formula & theory & remark & φ_Bn [eV] & φ_Bp [eV] & expt. \\
\hline
Pm-3m YPt3(100) on P-3m1 Ge2As2Te5(0001) & r²SCAN+rVV10 with HSE06 band edges & this method failed a lab check: a barrier's change between two metals on one substrate & 0.170 & 0.282 & - \\
erbium (10-11)/beryllium selenide (110) & r²SCAN+rVV10 with HSE06 band edges & this method failed a lab check: a barrier's change between two metals on one substrate; 4f levels left out & 1.07 & 2.26 & - \\
silver (100)/TaVO5 (100) & r²SCAN+rVV10 with HSE06 band edges & this method failed a lab check: a barrier's change between two metals on one substrate & 0.0159 & 3.48 & - \\
copper (111)/barium orthoplumbate (001) & r²SCAN+rVV10 with HSE06 band edges & this method failed a lab check: a barrier's change between two metals on one substrate & -0.0802 & 2.49 & - \\
MoSi2 on ZnS(110) & r²SCAN with HSE06 band edges & this method failed a lab check: a barrier's change between two contacts on one III–V crystal; this method failed a lab check: a barrier's change between two nitrides or other such compounds on Si or Ge & 1.53 & 1.83 & - \\
TmAu (110)/germanium (110) & r²SCAN+rVV10 with HSE06 band edges & this method failed a lab check: a barrier's change between two metals on one substrate; 4f levels left out & 0.719 & -0.0481 & - \\
TiIr3 (110)/Ca3SnO (110) & r²SCAN+rVV10 with HSE06 band edges & this method failed a lab check: a barrier's change between two metals on one substrate & 0.588 & -0.347 & - \\
indium (101)/yttrium oxide (110) & r²SCAN+rVV10 with HSE06 band edges & this method failed a lab check: a barrier's change between two metals on one substrate & 1.69 & 3.99 & - \\
HoHg (111)/manganese phosphorus trisulfide (001) & r²SCAN+rVV10 with HSE06 band edges & this method failed a lab check: a barrier's change between two metals on one substrate; 4f levels left out & 0.960 & 2.03 & - \\
ruthenium aluminide (100)/CuBSe2 (110) & r²SCAN+rVV10 with HSE06 band edges & this method failed a lab check: a barrier's change between two metals on one substrate & 1.55 & 0.791 & - \\
CaTi2O4 (001)/lithium bromide (110) & r²SCAN+rVV10 with HSE06 band edges & this method failed a lab check: a barrier's change between two metals on one substrate & 1.36 & 4.77 & - \\
aluminum (100)/calcium cyanamide (01-12) & r²SCAN+rVV10 with HSE06 band edges & this method failed a lab check: a barrier's change between two metals on one substrate & 1.78 & 3.08 & - \\
ruthenium diboride (110)/K2MgH4 (001) & r²SCAN+rVV10 with HSE06 band edges & this method failed a lab check: a barrier's change between two metals on one substrate & 3.97 & 0.637 & - \\
Mo2GaC (0001)/silicon disulfide (100), coincidence cell 2 & r²SCAN+rVV10 with HSE06 band edges & this method failed a lab check: a barrier's change between two metals on one substrate & 2.38 & 1.50 & - \\
Fm-3m TiN(100) on Cc Cu2GeS3(010) & r²SCAN+rVV10 with HSE06 band edges & this method failed a lab check: a barrier's change between two metals on one substrate & 0.603 & 0.627 & - \\
osmium/CdZnTe2 (110) interface & r²SCAN with HSE06 band edges & this method failed a lab check: a barrier's change between two contacts on one III–V crystal; this method failed a lab check: a barrier's change between two nitrides or other such compounds on Si or Ge & 0.625 & 0.852 & - \\
tungsten/silicon (111) interface & r²SCAN with HSE06 band edges & - & 0.542 & 0.577 & W on Si: Schottky barrier for electrons = 0.65 eV (photoelectric response), Schottky barrier for holes = 0.45 eV (300 K) \\
LiTl (100)/yttrium orthovanadate (110) & r²SCAN+rVV10 with HSE06 band edges & this method failed a lab check: a barrier's change between two metals on one substrate & 0.301 & 4.15 & - \\
copper (110)/trigonal silicon nitride (10-10) & r²SCAN+rVV10 with HSE06 band edges & this method failed a lab check: a barrier's change between two metals on one substrate & 3.87 & 2.28 & - \\
vanadium nitride (100)/magnesium aluminate (100) & r²SCAN+rVV10 with HSE06 band edges & this method failed a lab check: a barrier's change between two metals on one substrate & 3.22 & 4.05 & - \\
monolayer molybdenum disulfide contacted by nickel (100) & r²SCAN+rVV10 with HSE06 band edges & this method failed a lab check: a barrier's change between two contacts, against spectra & 0.806 & 1.27 & - \\
monolayer platinum diselenide contacted by palladium (111) & r²SCAN+rVV10 with HSE06 band edges & this method failed a lab check: a barrier's change between two contacts, against spectra & 1.16 & 0.578 & - \\
tantalum (110)/palladium thiophosphate (0001) & r²SCAN+rVV10 with HSE06 band edges & this method failed a lab check: a barrier's change between two metals on one substrate & 1.04 & 1.49 & - \\
TaIr3 (100)/gallium selenide (0001) (P6_3/mmc) & r²SCAN+rVV10 with HSE06 band edges & this method failed a lab check: a barrier's change between two metals on one substrate & 0.779 & 1.01 & - \\